Simulation summary

YbKSiS4 (space group P2_1) by DFT-r2SCAN => electron density of states mass 12 m_e, effective density of conduction states at 300 K 1e+21 per cm³, distance to the next conduction band of its spin 0.03 eV, hole mass 1.3 m_e, hole density of states mass 3.6 m_e, effective density of valence states at 300 K 1.7e+20 per cm³
LiPm2FeO6 (space group R-3) by r2SCAN+U => electron density of states mass 3.9 m_e, effective density of conduction states at 300 K 1.9e+20 per cm³, distance to the next conduction band of its spin 0.11 eV, hole mass 1.7 m_e, hole density of states mass 2.2 m_e, effective density of valence states at 300 K 8e+19 per cm³
C20H8N2S4 (space group P2_1) by r2SCAN+rVV10 => electron density of states mass 4.8 m_e, effective density of conduction states at 300 K 2.7e+20 per cm³, distance to the next conduction band 0.06 eV, hole mass 11 m_e, hole density of states mass 11 m_e, effective density of valence states at 300 K 9.3e+20 per cm³
CrMnKSe3 (space group P2_1/m) by DFT-r2SCAN => electron density of states mass 8.3 m_e, effective density of conduction states at 300 K 6e+20 per cm³, distance to the next conduction band of its spin 0.00 eV, hole mass 0.83 m_e, hole density of states mass 2.7 m_e, effective density of valence states at 300 K 1.1e+20 per cm³
PtPdTeO6 (space group P-31c) by DFT-r2SCAN => electron density of states mass 4.9 m_e, effective density of conduction states at 300 K 2.7e+20 per cm³, distance to the next conduction band of its spin 0.20 eV, hole mass 4.3 m_e, hole density of states mass 14 m_e, effective density of valence states at 300 K 1.3e+21 per cm³
La5InTe8 (space group I-4) by r2SCAN+rVV10 => electron density of states mass 0.65 m_e, effective density of conduction states at 300 K 1.3e+19 per cm³, distance to the next conduction band 0.10 eV, hole mass 0.74 m_e, hole density of states mass 1.2 m_e, effective density of valence states at 300 K 3.4e+19 per cm³
C6H7Br2N (space group P2_1/c) by r2SCAN+rVV10 => electron density of states mass 12 m_e, effective density of conduction states at 300 K 1.1e+21 per cm³, distance to the next conduction band 0.00 eV, hole mass 15 m_e, hole density of states mass 14 m_e, effective density of valence states at 300 K 1.3e+21 per cm³
C2H6BF4N5 (space group P-1) by r2SCAN+rVV10 => electron density of states mass 7.1 m_e, effective density of conduction states at 300 K 4.7e+20 per cm³, distance to the next conduction band 0.01 eV, hole mass 21 m_e, hole density of states mass 16 m_e, effective density of valence states at 300 K 1.7e+21 per cm³
Li5Fe3Sn2O10 (space group P-1) by r2SCAN+U => electron density of states mass 18 m_e, effective density of conduction states at 300 K 1.9e+21 per cm³, distance to the next conduction band of its spin 0.04 eV, hole density of states mass 24 m_e, effective density of valence states at 300 K 3e+21 per cm³, distance to the next valence band of its spin 0.00 eV
NpNa2O2Br4 (space group C2/m) by r2SCAN+rVV10 => electron density of states mass 26 m_e, effective density of conduction states at 300 K 3.3e+21 per cm³, distance to the next conduction band of its spin 0.00 eV, hole density of states mass 28 m_e, effective density of valence states at 300 K 3.8e+21 per cm³, distance to the next valence band of its spin 0.29 eV
GaPO4 (space group R-3) by DFT-r2SCAN => electron density of states mass 0.64 m_e, effective density of conduction states at 300 K 1.3e+19 per cm³, distance to the next conduction band 1.38 eV, hole mass 50 m_e, hole density of states mass 17 m_e, effective density of valence states at 300 K 1.8e+21 per cm³
C7H10O5 (space group P2_1) by r2SCAN+rVV10 => electron density of states mass 18 m_e, effective density of conduction states at 300 K 2e+21 per cm³, distance to the next conduction band 0.00 eV, hole mass 4.9 m_e, hole density of states mass 6.3 m_e, effective density of valence states at 300 K 3.9e+20 per cm³
CeLiCsS3 (space group P2_1/m) by r2SCAN+rVV10 => electron density of states mass 25 m_e, effective density of conduction states at 300 K 3.1e+21 per cm³, distance to the next conduction band 0.00 eV, hole mass 4.9 m_e, hole density of states mass 5.2 m_e, effective density of valence states at 300 K 3e+20 per cm³
SnThCs2Te4 (space group P2/m) by r2SCAN+rVV10 => electron density of states mass 1.0 m_e, effective density of conduction states at 300 K 2.7e+19 per cm³, distance to the next conduction band 0.61 eV, hole mass 0.64 m_e, hole density of states mass 1.0 m_e, effective density of valence states at 300 K 2.5e+19 per cm³
C16H12BrN (space group C2) by r2SCAN+rVV10 => electron density of states mass 5.1 m_e, effective density of conduction states at 300 K 2.8e+20 per cm³, distance to the next conduction band 0.04 eV, hole mass 12 m_e, hole density of states mass 8.5 m_e, effective density of valence states at 300 K 6.2e+20 per cm³
Cd4SeF6 (space group R-3m) by DFT-r2SCAN => electron density of states mass 0.23 m_e, effective density of conduction states at 300 K 2.8e+18 per cm³, distance to the next conduction band 1.57 eV, hole mass 1.3 m_e, hole density of states mass 3.2 m_e, effective density of valence states at 300 K 1.4e+20 per cm³